Simulation summary

Crystal; Symmetry; System; Theory; Remark; Result
AlGaIn2P4; P3m1; -; PET-OMAD-S (machine-learned potential); -; lowest zone-center optical phonon frequency (negative if imaginary) 44.90 1/cm
Ga2PoS4; I4/m; +1.2% isotropic strain within the (001) plane; vdW-DF-cx; -; mean atomic volume 23 Å^3/atom
Ta10VZr; C2/m; -; vdW-DF3-opt1; -; mean atomic volume 18 Å^3/atom
AlInScZr; I4/mmm; -; r2SCAN; -; DOS near E_F (about ±0.2 eV) 0.759 states/eV per atom
C3In5N; P6_3mc; -; PET-MAD-S 1.6 (machine-learned potential); -; formation enthalpy 0.7 eV per atom
AlBa2Ca; P4/mmm; -; r2SCAN; -; formation enthalpy -0.1 eV per atom
CuIO6Sr; P312; uniaxially strained by +1.5% along [1-100]; PBEsol+SOC; -; magnetic moment 0.2 Bohr magnetons per atom
KRhSeTe; R3m; -; r2SCAN; -; mean atomic volume 26 Å^3/atom
AlSb2Tl; I-42d; -; PET-MAD-S 1.6 (machine-learned potential); -; "Voigt–Reuss–Hill shear modulus 21.76 GPa; VRH-averaged elastic modulus E 56.13 GPa; elastic constant C11 63.49 GPa; elastic constant C12 34.98 GPa; elastic constant C13 35.35 GPa; elastic constant C33 62.40 GPa"
F6LiRu; R-3; -; r²SCAN+SOC; -; magnetic moment 0.4 Bohr magnetons per atom
Pt2SSe3; P-3m1; -; BEEF-vdW; doubtful: it relaxed to a cell whose proportions differ from the given one's by over 8%; mean atomic volume 24 Å^3/atom
K2MgS4Zr; P2/m; -; PBEsol; -; lowest zone-center optical phonon frequency (negative if imaginary) 73.86 1/cm
InSi2; R-3m; -; PBEsol; -; bulk resistivity at room temperature 18 μΩ cm
Mg5GaSn; P4/mmm; -; r2SCAN; -; mean atomic volume 22 Å^3/atom
AuCuMgSc; F-43m; -; PBEsol; -; Debye temperature from elastic constants 282.8 K
bismuth oxysulphide (Bi2O2S); Pnnm; uniaxially strained by +1% along [001]; optB88-vdW; -; calculated band gap 0.8 eV
AsMoP; Cmc2_1; -0.75% isotropic strain within the (001) plane; LDA; -; "DOS near E_F (about ±0.2 eV) 0.166 states/eV per atom; strain-induced change in total energy 1.961 meV atom⁻¹; average in-plane stress (tensile positive) -2.693 GPa"
CuMgScSn; F-43m; fixed MgScPdSn cell; r2SCAN; -; "ħω_p (directional average) 3.805 eV; direction-averaged resistivity scaling figure of merit (ρ_0λ) 21.45 10⁻¹⁶ Ω m²"
Co5IrNi2Si4; I-42m; -; r2SCAN; -; formation enthalpy -0.2 eV per atom
GaMg6NTl; F-43m; -; AM05; -; bulk elastic modulus 54 GPa
RaMgSbH; P3m1; -; r²SCAN+SOC; -; electron band mass 0.29 m0
Hf2S3Se3V; P3m1; -; r²SCAN+rVV10; -; lowest zone-center optical phonon frequency (negative if imaginary) -62.58 1/cm
HfIn6Mg2Zr3; I4mm; -; HSE06; -; DOS near E_F (about ±0.4 eV) 0.415 states/eV per atom
Ga2AlB2P5; Cm; -; r²SCANh+SOC; -; calculated band gap 1.3 eV
ZrNbN2; Pmma; on the lattice of TaNbN2; PBEsol; -; DOS near E_F (about ±0.2 eV) 0.368 states/eV per atom
AgCl3Na2; Immm; -; r2SCAN; -; electron band mass 0.40 m0
ordered ZrS0.5Te1.5; Cm; -; r²SCAN+D3(BJ); -; "mass density 5.646 g/cm3; ⟨d_NN⟩ 2.728 angstrom; avg. distance from Te to its 3 NNs 2.906 angstrom"
HfO6Pb2Sn; R3; -; PBEsol; -; mean atomic volume 17 Å^3/atom
S3Se2Sn6Te; C2; -; LDA; doubtful: it includes the strain energy of another functional's geometry; ΔH_mix relative to Sn3SeTe2 (Immm) and Sn3SeS2 (Immm) 24.3 meV atom⁻¹
Ca2BiSbO6; C2/m; -; LDA; -; formation enthalpy -2.2 eV per atom
GeTi2; I4/mcm; -; r2SCAN; -; "DOS near E_F (about ±0.2 eV) 0.458 states/eV per atom; ħω_p (directional average) 3.428 eV; unscreened plasma energy in the basal plane 2.725 eV; unscreened plasma frequency along c 4.517 eV; direction-averaged resistivity scaling figure of merit (ρ_0λ) 17.11 10⁻¹⁶ Ω m²; ρλ figure of merit for basal-plane transport 25.02 10⁻¹⁶ Ω m²"
AuIn2Pd; P4/mmm; fixed PdNiIn2 cell; PBEsol; -; "DOS near E_F (about ±0.2 eV) 0.238 states/eV per atom; ⟨v_F⟩ 11.27 10⁵ m/s; ħω_p (directional average) 7.806 eV; unscreened plasma energy in the basal plane 7.916 eV; unscreened plasma frequency along c 7.580 eV; direction-averaged resistivity scaling figure of merit (ρ_0λ) 10.82 10⁻¹⁶ Ω m²"